DFT results

We ran r2SCAN+rVV10 on BaY2Te4 (Pnma) and found that its average Bader charge of Ba is 1.42 e, its average Bader charge of Y is 1.88 e and its average Bader charge of Te is -1.29 e.
We ran r2SCAN on monoclinic Ag5Br2F3 (C2/m) and found that its energy spacing of the two uppermost valence bands is 0.08 eV.
When tetragonal Pa3Hg (P4/mmm) is calculated with r2SCAN, the protactinium 6d occupation number per atom is 3.0, the centre of gravity of the occupied Pa 6d states with respect to the Fermi energy is -1.91 eV, the protactinium 5f occupation number per atom is 1.7, the centre of gravity of the occupied Pa 5f states with respect to the Fermi energy is -0.86 eV, the mercury 5d occupation number per atom is 9.7 and the centre of gravity of the occupied Hg 5d states with respect to the Fermi energy is -7.99 eV.
We ran r2SCAN on Mg3Ag4Ga2 (C2/m) and found that its electric field gradient (EFG) Vzz at gallium nuclei is 8.70 ×10²¹ V/m², its Ga-site field-gradient asymmetry parameter is 0.03, its unsigned quadrupole coupling constant (QCC) of Ga is 36.0 MHz and its highest NQR transition frequency for Ga is 18.0 MHz.
When tetragonal EuZnCl4 (I41/a) is calculated with r2SCAN+rVV10, the average volume of europium atoms by Bader partitioning is 19.7 Å^3, the average volume of zinc atoms by Bader partitioning is 11.7 Å^3 and the average volume of chlorine atoms by Bader partitioning is 28.8 Å^3.
We ran r2SCAN+rVV10 on CsSrAsCl6 (P312) and found that its mn* parallel to the (001) plane is 2.3 m₀ and its electron mass parallel to the c-axis is 1.4 m₀.
When tetragonal SrNb2Ir2 (I4/mmm) is calculated with r2SCAN, the cell volume per atom is 21.3 A^3/atom.
When orthorhombic Rb3(O2)F2 (Immm) is calculated with HSE06, the computed minimum direct energy gap is 2.81 eV.
We ran r2SCAN on monoclinic LaCoAl (P21/c) and found that its ΔHf is -0.30 eV/atom.
When RbP (Pnma) is calculated with r2SCAN+rVV10, the imaginary dielectric function ε2 (interband only) at 3 eV is 1.2 and the imaginary dielectric function ε2 (interband only) at 5 eV is 4.1.
We ran r2SCAN on rhombohedral SrCa2V2O8 (R-3m) and found that its minimum V–O interatomic distance is 1.70 Å, its minimum Ca–O interatomic distance is 2.29 Å and its minimum Sr–O interatomic distance is 2.55 Å.
We ran r2SCAN on GaGe2Si (I-42d) and found that its gallium 4s occupation number per atom is 1.1, its centre of gravity of the occupied Ga 4s states with respect to the Fermi energy is -6.34 eV, its gallium 4p occupation number per atom is 1.9, its centre of gravity of the occupied Ga 4p states with respect to the Fermi energy is -3.23 eV, its germanium 4s occupation number per atom is 1.3 and its centre of gravity of the occupied Ge 4s states with respect to the Fermi energy is -8.50 eV.
When orthorhombic MnFeF5·2H2O (Imma) is calculated with r2SCAN+U, the valence-band effective DOS at 300 K is 1.9e+20 per cm³, the E(VB) − E(VB−1) in the spin channel of the valence-band maximum is 0.03 eV and the magnitude of the VBM offset between spin channels is 1.76 eV.
When orthorhombic Sr2MgCuZn2 (Ibam) is calculated with r2SCAN, the unsigned quadrupole coupling constant (QCC) of Mg is 6.44 MHz, the highest NQR transition frequency for Mg is 1.88 MHz, the electric field gradient (EFG) Vzz at copper nuclei is 2.72 ×10²¹ V/m², the Cu-site field-gradient asymmetry parameter is 0.51, the unsigned quadrupole coupling constant (QCC) of Cu is 14.5 MHz and the highest NQR transition frequency for Cu is 7.54 MHz.
We ran r2SCAN shifted to the HSE06 gap on trigonal Li2ThP2 (P-3m1) and found that its no(589 nm) is 4.34 and its nc(589 nm) is 3.84.
We ran r2SCAN on B2 PdAl (remark: metallic, and in good metals electrons carry most of the heat) and found that its electronic thermal conductivity κe at 300 K estimated using the Wiedemann-Franz law is 100 W/(m K), its Pugh's ductility index (B/G) is 2.86, its longitudinal sound velocity is 5.68 km/s, its shear-wave speed cs is 2.78 km/s, its mean acoustic wave velocity is 3.12 km/s, its ΘD is 383 K and its minimum phonon thermal conductivity is 1.1 W/(m K).